First-principles data

The reaction PH2(tBu) → PH2* + tBu* (PH2(tBu) = (tert-butyl)phosphine) on bare (100)-oriented Si surface reconstructed into a p(2×2) pattern of tilted dimers (surface cell area 1.18 nm²) was studied in HSE06-D3(BJ)//r2SCAN+rVV10 (remark: r2SCAN+rVV10 missed its lab check on barriers; a higher saddle may lie on the way; a lower path may exist), where its Ea from the adsorbed state equals 1.79 eV and its energy of the transition state with respect to the separated reactants equals -0.21 eV.
The reaction Ru(CO)3(dmbd·H)* + H2 → RuH(CO)3(dmbd·H)* + H* (with that H on an atom that held the fragment) on methylated amorphous SiO2 (a model of SiOCH), with 2.8 Si-CH3 and 1.4 OH per nm², carrying the product of O-H* + Ru(dmbd)(CO)3 → O-Ru(CO)3(dmbd·H)* (surface cell area 1.45 nm²) was studied in r2SCAN+rVV10 (remark: not checked against measurements; one patch of a glass that a learned potential made; the slab may have a lower form), where its Ea from the adsorbed state equals 1.21 eV, its energy of the transition state with respect to the separated reactants equals 1.14 eV and its energy of the adsorbed products relative to the separated reactants equals 0.38 eV.
Within optB88-vdW//r2SCAN+rVV10, the reaction OH* + BuSH → SBu* + H2O (BuSH = butanethiol) on Si0.5Ge0.5(100), with OH on each dimer's Si and H on its Ge, on alternate sides of the row (surface cell area 1.22 nm²) (remark: r2SCAN+rVV10 missed its lab check on barriers; one random arrangement of the alloy) is found to have an Ea from the adsorbed state of 1.35 eV and an energy of the transition state with respect to the separated reactants of 0.58 eV.
Within RPBE//r2SCAN+rVV10, the reaction Hhfac → hfac* + H* (by O-H scission, with the H going to the surface's N; Hhfac = hexafluoroacetylacetone (enol)) on clean TiN (100) facet (surface cell area 1.16 nm²) (remark: r2SCAN+rVV10 missed its lab check on barriers) is found to have an Ea from the adsorbed state of 1.20 eV and an energy of the transition state with respect to the separated reactants of 0.23 eV.
Within r2SCAN+rVV10, the reaction Hf-N-H* + BCl3 → Hf-N-BCl2* + HCl (next cycle's ligand exchange; following N-H* + HfCl4 → N-HfCl3* + HCl and then N-HfCl3* + NH3 → N-HfCl2(NH2)* + HCl and then N-HfCl2(NH2)* + NH3 → N-HfCl(NH2)2* + HCl and then N-HfCl(NH2)2* + NH3 → N-Hf(NH2)3* + HCl; the grafted Hf is bonded to one N and two NH2 of the surface) on β-Si3N4(0001) with 6.0 surface NH2 and 6.0 surface NH species per square nanometre (1.50 nm² supercell) (remark: this method missed its lab check on barriers) is found to have a transition-state energy relative to an intermediate of 0.84 eV, an ETS − E(separated reactants) of -1.79 eV, a reverse barrier relative to an intermediate state of 1.22 eV and an energetic span δE, max(Ej − Ei) with state j after state i, desorption included of 1.33 eV.
Within r2SCAN+rVV10, the reaction O-H* + hexyne → O-(hexyne·H)* (hexyne = 3-hexyne) on amorphous HfO2 with 6.7 OH/nm² (surface cell area 1.19 nm²) (remark: this method missed its lab check on barriers; a lower path may exist; one patch of a glass that a learned potential made) is found to have an Ea from the adsorbed state of 1.72 eV and an energy of the transition state with respect to the separated reactants of 0.77 eV.
The reaction Hf(MeCp)2Me(OMe) → C14H19HfO* + H* (by C-H scission; Hf(MeCp)2Me(OMe) = methoxo(methyl)bis(methylcyclopentadienyl)hafnium) on bare Cu(111) (1.48 nm² cell) was studied in rev-vdW-DF2//r2SCAN+rVV10 (remark: r2SCAN+rVV10 missed its lab check on barriers), where its Ea from the adsorbed state equals 1.34 eV and its energy of the transition state with respect to the separated reactants equals 0.46 eV.
The reaction MoF6 → MoF5* + F* on Cu2O(100) slab with 5.6 bridge-bonded OH per nm² (native Cu oxide model) (surface cell area 1.43 nm²) was studied in r2SCAN+rVV10 (remark: this method missed its lab check on barriers; a spin crossing wasn't calculated; a structure isn't fully relaxed; an electron probably moves on adsorption; the adsorbed molecule is an ion), where its Ea from the adsorbed state equals 0.96 eV.
Within rev-vdW-DF2//r2SCAN+rVV10, the reaction H* + H* → H2(g) (recombinative desorption) at the two atoms of one dimer (Si-H and Si-H) on otherwise pristine Si(001)-2×1 surface except for one Sn atom located just underneath the site (2.36 nm² supercell) (remark: r2SCAN+rVV10 missed its lab check on barriers) is found to have an Ea of 2.32 eV and an Eb,rev referenced to the adsorbed products of 0.60 eV.
Within HSE06-D3(BJ)//r2SCAN+rVV10 with a ωB97M-V cluster correction, the reaction NH2* → NH* + H* (decomposition of an adsorbed fragment; the group's H moves to a surface C atom that is two bonds from its site) at two neighbouring top atoms (C-NH2 and bare C) on otherwise H-covered 4H-SiC(000-1) (0.98 nm² supercell) (remark: r2SCAN+rVV10 missed its lab check on barriers) is found to have an Ea of 1.46 eV and a reverse barrier of 1.82 eV.
Within RPBE//r2SCAN+rVV10, the reaction O-H* + MoO2Cl2 → O-MoO2Cl* + HCl (first ligand exchange) on GaN(0001), with OH on three in four of the top Ga atoms and H2O on the rest (1.05 nm² supercell) (remark: r2SCAN+rVV10 missed its lab check on barriers; a higher saddle may lie on the way; a lower path may exist; other bonds change too; the polar slab has an unscreened field) is found to have an activation barrier from the adsorbed state of 1.24 eV, an ETS − E(separated reactants) of 1.99 eV, an Eb,rev referenced to the adsorbed products of 1.36 eV and an energetic span δE, max(Ej − Ei) with state j after state i, desorption included of 1.99 eV.
Within rev-vdW-DF2//r2SCAN+rVV10, the reaction PH3(g) → PH2* + H* (dissociative adsorption) at the two atoms of one dimer (bare As and bare As) on clean GaAs(001) with the β2(2×4) reconstruction (top-layer dimer, 2.55 nm² cell) (remark: r2SCAN+rVV10 missed its lab check on barriers) is found to have an activation barrier from the adsorbed state of 1.42 eV, an ETS − E(separated reactants) of 0.80 eV and a reverse barrier relative to an intermediate state of 1.03 eV.
Within r2SCAN on r2SCAN+rVV10 geometries, the reaction Si-Si + HF → Si-F + H-Si of one molecule with one Si-Si bond in a-Si:H with 10 at.% H (H12Si108 model) (selected typical bond: 2.36 Å, target Si coordination: 4 Si, leaving Si coordination: 4 Si, angles to the bond at the leaving atom: 88°, 102°, 111°) (remark: barely checked against measurements; a learned potential made the glass; probably about 0.2 eV too low, to judge by coupled cluster on molecules; the highest of 2 saddles) is found to have a reaction barrier measured from the molecule's most stable state beside the bond of 1.01 eV.
The reaction Si-H + HF → Si-F + H2 of one molecule with one Si-H bond in hydrogenated amorphous silicon carbonitride (a-SiCN:H, 39 at.% H, Si36N22C28H54 cell) (bond with the minimum transition-state energy among those sampled) was studied in r2SCAN+rVV10 (remark: barely checked against measurements; the glass is a bond-switching model; probably about 0.2 eV too low, to judge by coupled cluster on molecules), where its reaction barrier measured from the molecule's most stable state beside the bond equals 0.92 eV.